Computed values

Within HSE06, Mn3AlTe6 (space group Pm) (at 3 GPa) (remark: doubtful: the run may have ended in a false, metastable or unconverged electronic or spin state) is found to have a maximum local spin moment of 4.091 μB.
Within SevenNet-l3i5 (machine-learned potential), Rh5RuAl6 (space group Cmmm) (remark: without LO-TO splitting) is found to have a maximum zone-center phonon frequency (no LO-TO splitting) of 393 1/cm.
Within r²SCAN+D3(BJ), RuN3O3Br (space group P63mc) is found to have a formation energy per atom of -0.16 eV/atom.
Within r2SCAN, Lu2FeGaC (space group P4/mmm) is found to have a formation energy per atom of -0.42 eV/atom.